r2SCAN+U run on Ca3Fe2Si4O14 (C2/c, no. 15) finished: elastic constant (C11) = 145 GPa, elastic constant (C12) = 59.2 GPa, elastic constant (C13) = 71.1 GPa, elastic constant (C22) = 176 GPa, elastic constant (C23) = 75.7 GPa, elastic constant (C33) = 219 GPa
DFT-r2SCAN run on HfZrNiP (P21/m, no. 11) finished: mean Bader charge (Hf) = 1.56 e, mean Bader charge (Zr) = 1.47 e, mean Bader charge (Ni) = -1.36 e, mean Bader charge (P) = -1.66 e
DFT-r2SCAN run on Zr6RuGe2 (P-62m, no. 189) finished: mean Bader basin volume (Zr) = 17.2 Å³, mean Bader basin volume (Ru) = 25.9 Å³, mean Bader basin volume (Ge) = 25.7 Å³
r2SCAN+rVV10 run on C13H16BNO2 (C2/c) finished: mean Bader basin volume (C) = 10.6 Å³, mean Bader basin volume (H) = 6.9 Å³, mean Bader basin volume (B) = 2.2 Å³, mean Bader basin volume (O) = 15.1 Å³, mean Bader basin volume (N) = 19.1 Å³